Crystal & System & Theory & Remark & Result \\
\hline
gas-phase reaction V(NtBu)(OH)3 → V(NtBu)(OH)2 + OH & - & ωB97M-V//PBE0-D3(BJ) & not checked against measurements; unsure, as CCSD(T) disagrees & reaction enthalpy for bond cleavage at 298 K 375.4 kJ/mol; reaction free energy at 298 K and 1 bar 320 kJ/mol; reaction free energy at 500 K and 1 bar 283 kJ/mol; reaction free energy at 700 K and 1 bar 246 kJ/mol \\
the gas-phase reaction Al(hmds)3 → Al(hmds)2 + hmds & hmds: bis(trimethylsilyl)amido & PBE0-D3(BJ) & not checked against measurements & reaction enthalpy for bond cleavage at 298 K 458.6 kJ/mol; molar reaction entropy Δ_rS_m at 298 K and 1 bar 286 J/(mol K) \\
gas-phase reaction AlMe3(NMe3) → AlMe3 + NMe3 & - & CCSD(T)//PBE0-D3(BJ) & - & reaction enthalpy for bond cleavage at 298 K 120.6 kJ/mol \\
gas-phase reaction TeH(OEt) → TeH + OEt & - & ωB97M-V//PBE0-D3(BJ) & not checked against measurements; spin-orbit coupling is treated only roughly & reaction enthalpy for bond cleavage at 298 K 192.7 kJ/mol; reaction free energy at 298 K and 1 bar 147 kJ/mol; reaction free energy at 500 K and 1 bar 115 kJ/mol; reaction free energy at 700 K and 1 bar 84 kJ/mol \\
gas-phase reaction AlMe2(NCO) → AlMe2 + NCO & - & r²SCAN-D4//PBE0-D3(BJ) & not checked against measurements & reaction enthalpy for bond cleavage at 298 K 511.6 kJ/mol \\
the gas-phase reaction NFCl2 → NFCl + Cl & - & r²SCAN-D4//PBE0-D3(BJ) & not checked against measurements & reaction enthalpy for bond cleavage at 298 K 140.0 kJ/mol \\
gas-phase reaction Ba(dmamp)2 → Ba(dmamp) + dmamp & dmamp: 1-dimethylamino-2-methyl-2-propoxo & ωB97M-V//PBE0-D3(BJ) & not checked against measurements & reaction enthalpy for bond cleavage at 298 K 437.6 kJ/mol; reaction free energy at 298 K and 1 bar 373 kJ/mol; reaction free energy at 500 K and 1 bar 325 kJ/mol; reaction free energy at 700 K and 1 bar 278 kJ/mol \\
gas-phase reaction Sn(NHtBu)4 → Sn(NHtBu)3 + NHtBu & - & r²SCAN-D4//PBE0-D3(BJ) & not checked against measurements & reaction enthalpy for bond cleavage at 298 K 228.9 kJ/mol \\
the gas-phase reaction AlCl2(NHEt) → AlCl2 + NHEt & - & r²SCAN-D4//PBE0-D3(BJ) & not checked against measurements & reaction enthalpy for bond cleavage at 298 K 388.7 kJ/mol \\
gas-phase reaction TiCp2(NH2)2 → TiCp2(NH2) + NH2 & - & ωB97M-V//PBE0-D3(BJ) & not checked against measurements; unsure, as CCSD(T) disagrees & reaction enthalpy for bond cleavage at 298 K 207.8 kJ/mol; reaction free energy at 298 K and 1 bar 160 kJ/mol; reaction free energy at 500 K and 1 bar 127 kJ/mol; reaction free energy at 700 K and 1 bar 96 kJ/mol \\
gas-phase reaction Zr(OMe)3(OtBu) → Zr(OMe)3 + OtBu & - & CCSD(T)//PBE0-D3(BJ) & not checked against measurements & reaction enthalpy for bond cleavage at 298 K 486.3 kJ/mol \\
gas-phase reaction ReCp(CO)2(CNMe) → ReCp(CO)(CNMe) + CO & CNMe: methyl isocyanide & PBE0-D3(BJ) & not checked against measurements; a ground state's spin is unsure & reaction enthalpy for bond cleavage at 298 K 310.5 kJ/mol; molar reaction entropy Δ_rS_m at 298 K and 1 bar 153 J/(mol K) \\